Calculations on tetragonal BaCuGa6 in P4/mmm with r2SCAN meta-GGA yield an unscreened Drude plasma energy of 5.02 eV, a lowest principal unscreened plasma frequency of 3.61 eV, an energy of the lowest-lying plasmon of 12.55 eV, a Q_LSP (−ε′/ε″) at 633 nm of 0.12, a solar-weighted absorptance of an optically thick sample of 35 % and a visible light transmittance of a 10 nm film of 21 %. With r2SCAN meta-GGA, we obtain for Y2PtAuIn4 in Amm2 an unscreened Drude plasma energy of 3.48 eV, a lowest principal unscreened plasma frequency of 2.93 eV, an energy of the lowest-lying plasmon of 12.32 eV, a Q_LSP (−ε′/ε″) at 633 nm of 0.05, a solar-weighted absorptance of an optically thick sample of 44 % and a visible light transmittance of a 10 nm film of 20 %. Calculations on La6NiOs2Br3 in C2/m with r²SCAN+rVV10 yield an unscreened Drude plasma energy of 2.48 eV, a lowest principal unscreened plasma frequency of 0.79 eV, an energy of the lowest-lying plasmon of 10.78 eV, a solar-weighted absorptance of an optically thick sample of 59 %, a visible light transmittance of a 10 nm film of 38 % and a width of the hyperbolic frequency range of 0.03 eV. Calculations on hexagonal ZrNb2B6 in P6/mmm with r2SCAN meta-GGA yield an unscreened Drude plasma energy of 7.13 eV, a lowest principal unscreened plasma frequency of 7.05 eV, an energy of the lowest-lying plasmon of 22.25 eV, a Q_LSP (−ε′/ε″) at 633 nm of 0.72, a solar-weighted absorptance of an optically thick sample of 32 % and a visible light transmittance of a 10 nm film of 35 %. With r2SCAN meta-GGA, we obtain for Mg4ZnSn in R-3m an unscreened Drude plasma energy of 5.25 eV, an energy of the lowest-lying plasmon of 11.59 eV, a solar-weighted absorptance of an optically thick sample of 40 %, a visible light transmittance of a 10 nm film of 29 %, a width of the hyperbolic frequency range of 0.00 eV and an average interband ε₂ between 800 and 2500 nm of 23. Calculations on orthorhombic Mg5TiPd6 in Cmmm with r2SCAN meta-GGA yield an unscreened Drude plasma energy of 4.64 eV, a lowest principal unscreened plasma frequency of 3.36 eV, an energy of the lowest-lying plasmon of 7.98 eV, a Q_LSP (−ε′/ε″) at 633 nm of 0.68, a solar-weighted absorptance of an optically thick sample of 33 % and a visible light transmittance of a 10 nm film of 30 %. With r2SCAN meta-GGA, we obtain for trigonal HfTiAs2 in P-3m1 an unscreened Drude plasma energy of 2.74 eV, a lowest principal unscreened plasma frequency of 2.06 eV, an energy of the lowest-lying plasmon of 19.23 eV, a solar-weighted absorptance of an optically thick sample of 46 %, a visible light transmittance of a 10 nm film of 31 % and a width of the hyperbolic frequency range of 0.00 eV. With r2SCAN meta-GGA, we obtain for Ca2Ni4SbAs3 in P-4m2 an unscreened Drude plasma energy of 3.88 eV, a lowest principal unscreened plasma frequency of 3.31 eV, an energy of the lowest-lying plasmon of 15.74 eV, a Q_LSP (−ε′/ε″) at 633 nm of 0.40, a solar-weighted absorptance of an optically thick sample of 43 % and a visible light transmittance of a 10 nm film of 48 %. Calculations on tetragonal Sr2CuAg3Sn4 in P-4m2 with r2SCAN meta-GGA yield an unscreened Drude plasma energy of 5.37 eV, a lowest principal unscreened plasma frequency of 4.60 eV, an energy of the lowest-lying plasmon of 11.70 eV, a Q_LSP (−ε′/ε″) at 633 nm of 0.66, a solar-weighted absorptance of an optically thick sample of 37 % and a visible light transmittance of a 10 nm film of 50 %. With r2SCAN meta-GGA, we obtain for tetragonal MnRuSi2 in P4/mmm an unscreened Drude plasma energy of 6.13 eV, a lowest principal unscreened plasma frequency of 5.61 eV, an energy of the lowest-lying plasmon of 1.61 eV, an above-plasmon transparency window width of 0.00 eV, a solar-weighted absorptance of an optically thick sample of 45 % and a visible light transmittance of a 10 nm film of 33 %. With r2SCAN meta-GGA, we obtain for monoclinic Sc2RhSi2 in C2/m an unscreened Drude plasma energy of 2.63 eV, a lowest principal unscreened plasma frequency of 2.17 eV, an energy of the lowest-lying plasmon of 17.49 eV, a solar-weighted absorptance of an optically thick sample of 49 %, a visible light transmittance of a 10 nm film of 28 % and a width of the hyperbolic frequency range of 0.00 eV. With r2SCAN meta-GGA, we obtain for rhombohedral Mg3Cu8Sn in R3m an unscreened Drude plasma energy of 5.21 eV, a lowest principal unscreened plasma frequency of 5.06 eV, an energy of the lowest-lying plasmon of 12.70 eV, a Q_LSP (−ε′/ε″) at 633 nm of 0.57, a solar-weighted absorptance of an optically thick sample of 28 % and a visible light transmittance of a 10 nm film of 23 %.